Computed values

Task: estimate the r²SCAN+SOC result for the (100) surface of YPt3As [I4mm] (4.0 Å film).
Answer: vacuum work function 3.94 eV